crystal; space group; functional; E_form [eV atom⁻¹]
zinc indium gallium oxide Zn4InGaO7; #194; GGA-PBE; -1.52